First-principles data

| Crystal | Symmetry | System | Method | Remark | Result |
|---|---|---|---|---|---|
| Ni7Mo9P6 | P-1, no. 2 | partner: Mg(0001), face: (0 0 1) | r2SCAN meta-GGA | - | r2SCAN work of adhesion to Mg(0001) 2.80 J m⁻²; r2SCAN wetting ratio with Mg(0001) 2.29 |
| cubic K2O (111) on a monoclinic Te2O5 (001) substrate, lattice match 2 | - | - | r2SCAN+rVV10 | - | separation work 1.15 J m⁻²; closest atomic contact across the interface 1.88 Å; interface dipole -3.05 eV |
| orthorhombic Hf3AlN (010) on a cubic RbBr (100) substrate | - | - | r2SCAN+rVV10 | this method failed a lab check: work of separation | separation work 0.447 J m⁻² |
| Gd3Si5 on CdTe(001) | - | - | r2SCAN meta-GGA | - | γ_int -0.0249 J m⁻² |